Formula  Symmetry  System  Functional  Remark  Result
La₃Pd  Cmcm, No. 63  -  PET-OMat-S (machine-learned potential)  -  bulk elastic modulus 31 GPa
Fe4AlSi3  P4/mmm  Zn substituting for Al, 1 in 4  r²SCAN  -  density of electronic states g(E) within roughly 0.4 eV on either side of the Fermi level 0.502 states/eV per atom
CoSb2F12  P-1  sheet, 1 layer  rVV10  -  net magnetic moment μ 0.20 μB per atom
ordered AuIn₀.₅Al₁.₅  P4̄m2, No. 115  Ge replacing In, substitution level 1/4  HSE  -  substitution energy E_sub 0.46 eV
ordered GaP₀.₆₂₅As₀.₃₇₅  P3m1, No. 156  Zn replacing Ga (site 2 of 8), substitution level 1/24  r²SCAN  -  substitution energy E_sub 0.89 eV
GeIr₃  I4/mcm, No. 140  -  PET-OMat-S (machine-learned potential)  -  bulk elastic modulus 274 GPa
GaNbO₄  P2/c, No. 13  -  SevenNet-l3i5 (machine-learned potential)  without LO-TO splitting  highest-frequency Γ mode without LO–TO splitting 775 cm-1
BaIrGa2  R-3m  (11-20) surface, 4.3 Å film  vdW-DF3-opt1  doubtful: it includes the strain energy of another functional's geometry  surface energy 0.90 J m-2
InNbO₃  R3̄, No. 148  -  SevenNet-0 (machine-learned potential)  doubtful: it includes the strain energy of another functional's geometry  formation energy from the elements -2.03 eV atom⁻¹
AsBaCaCdP  Cmc2₁, No. 36  (1 1 0) slab, thickness t = 12.7 Å  SCAN  -  E_vac − E_VBM 3.03 eV
CsRhSe2  P-3m1  (11-20) surface, 9.7 Å film  r2SCAN+D3(BJ)-ATM  -  E_vac − E_VBM 3.08 eV
BaCaGeS4  P21/m  Cl substituting for S (site 1 of 3), 1 in 16  HSE  -  substitution energy E_sub 0.34 eV